Computed values

We ran r2SCAN+rVV10 on Ti4CTe5 [C2/m] and found that its nearest-neighbour bond length d(Ti–C) is 2.11 Å and its nearest-neighbour bond length d(Ti–Te) is 2.70 Å.
We ran r2SCAN on the neutral v(Ge) defect in Ir3Ge7 [Im-3m] (under germanium-rich conditions, 12d position at fractional coordinates 0.25, 0, 0.5) and found that its formation energy of the unrelaxed defect is 0.85 eV and its net moment change is 0.0 μ_B.
When the v(S) defect in Ag2MgSnS4 [P-42m] is calculated with DD-RSH-CAM, the (2+/0) thermodynamic transition level above the valence band edge is 0.81 eV and the (2+/0) thermodynamic transition level below the conduction band edge is 1.34 eV.
When C on O's site next to Ta on Zr's site in monoclinic ZrO2 [P21/c] is calculated with PBE0 (remark: the host may rearrange around C_O–Ta_Zr(+7); C_O–Ta_Zr(+7) may not be converged), the (7+/5+) thermodynamic transition level above the valence band edge is 2.41 eV.
When the N(O) defect in Lu3Ga5O12 (lutetium gallium garnet) [Ia-3d] (growth conditions giving the lowest defect formation energy) is calculated with r2SCAN with HSE06 band edges, the ΔHf (EF = E_VBM + Eg/2) is 2.60 eV.
We ran HSE06 on a Sr2CoTaO6(100) slab [Fm-3m] (Sr2O2-terminated, with CoTaO4 beneath, from the bulk band edges) and found that its E_vac − E_VBM is 4.9 eV.
We ran r2SCAN with HSE06 band edges on the K(Bi) defect in KBi2CuS4 [Cmc21] (Wyckoff position 4a (0, 0.38, 0.83)) (remark: further charges may be stable) and found that its number of singly occupied orbitals in the -1 charge state is 1 and its number of singly occupied orbitals in the -2 charge state is 0.00.
When Y on Ca's site in CaY2S4 [Pnma] is calculated with r2SCAN with HSE06 band edges (remark: further charges may be stable), the (+/0) thermodynamic transition level above the valence band edge is 2.43 eV and the (+/0) thermodynamic transition level below the conduction band edge is 0.03 eV.
We ran DD-RSH-CAM on the S(Zn) defect in CdZnS2 [Pmc21] (remark: further charges may be stable) and found that its (2+/+) thermodynamic transition level above the valence band edge is 0.65 eV, its (2+/+) thermodynamic transition level below the conduction band edge is 2.60 eV, its (+/0) thermodynamic transition level above the valence band edge is 0.90 eV, its (+/0) thermodynamic transition level below the conduction band edge is 2.35 eV, its (0/2−) thermodynamic transition level above the valence band edge is 2.15 eV and its (0/2−) thermodynamic transition level below the conduction band edge is 1.10 eV.
When the (10-1) face of Ti2S3 (titanium(III) sulfide) [C2/m] (Ti2S3-terminated, with Ti2S3 beneath) is calculated with r2SCAN, the vertical relaxation of surface titanium (negative towards the centre of the slab) is -0.23 Å.
When a random substitutional alloy of Ca2Ni0.75Co0.25WO6 [P21/c] is calculated with HSE06, the calculated band gap is 3.7 eV.
When La2Si3O9 [P63/m] is calculated with r2SCAN, the E_f is -3.3 eV atom⁻¹.
We ran r2SCAN with HSE06 band edges on Sn(SO3)2 (tin(IV) sulfite) [P21/c] (remark: only lower bounds) and found that its p-type pinning energy E_pin(p) − E_VBM is 0.58 eV.
When a MgAs2(211) slab [I4122] (terminated by a half-occupied layer of As, with Mg beneath, from the bulk band edges) is calculated with HSE06, the E_vac − E_VBM is 5.7 eV.
We ran HSE06 on Mg on Y's site in Y2Mo4O15 [P21/c] (remark: further charges may be stable) and found that its (+/−) thermodynamic transition level above the valence band edge is 1.15 eV and its (+/−) thermodynamic transition level below the conduction band edge is 3.65 eV.
We ran r2SCAN with HSE06 band edges on the B(C) defect in wurtzite silicon carbide (growth conditions giving the lowest defect formation energy) and found that its defect formation energy at the valence band maximum (q = +2) is 2.75 eV, its defect formation energy at the valence band maximum (q = 0) is 2.08 eV and its defect formation energy at the valence band maximum (q = -1) is 2.90 eV.
We ran r2SCAN with HSE06 band edges on the Eu(Sr) defect in perovskite strontium hafnium sulfide [Pnma] and found that its number of singly occupied orbitals in the +1 charge state is 6 and its number of singly occupied orbitals in the 0 charge state is 7.
When a Heusler YAg2In(100) slab (terminated by a half-occupied layer of Ag, with YIn beneath) is calculated with r2SCAN, the vertical relaxation of surface silver (negative towards the centre of the slab) is -0.20 Å.
We ran r2SCAN+rVV10 on C14H20Co3N22O10 [P-1] and found that its M_tot (monolayer) is 9 μB per formula unit, its monolayer thickness t (top to bottom atomic plane) is 8.71 Å, its center-to-center distance between adjacent layers in the bulk is 7.29 Å and its closest interlayer contact distance is 2.02 Å.
In the lab, ZnGeAs2 (chalcopyrite, I-42d) shows an electron affinity of 4.2 eV. We ran HSE06 on the (101) surface of chalcopyrite ZnGeAs2 [I-42d] (ending in half a plane of As over Zn, As and Ge, from the bulk band edges) and found that its E_vac − E_CBM is 3.8 eV.
We ran r2SCAN+rVV10 with HSE06 band edges on the Nb(Zr) defect in Zr2SeS3 [C2/m] (4i site, fractional coordinates 0.25, 0, 0.12, growth regime where this defect forms most readily) and found that its defect formation energy at the valence band maximum (q = +1) is -0.15 eV, its defect formation energy at the valence band maximum (q = 0) is 0.77 eV, its defect formation energy at the valence band maximum (q = -1) is 1.94 eV and its defect formation energy at the valence band maximum (q = -2) is 3.31 eV.
We ran r2SCAN on a neutral V vacancy in V5Ge3B [P63/mcm] (site 4d at 1/3 2/3 0, V-rich) and found that its defect formation enthalpy ΔHf is 1.5 eV.
We ran HSE06 on H(i)-O(N) in wurtzite gallium nitride [P63mc] and found that its (2+/0) thermodynamic transition level above the valence band edge is 2.09 eV and its (2+/0) thermodynamic transition level below the conduction band edge is 1.11 eV.
We ran HSE06 on the In(Zn) defect in cubic spinel zinc indate and found that its (+/0) thermodynamic transition level above the valence band edge is 2.92 eV and its (+/0) thermodynamic transition level below the conduction band edge is 0.03 eV.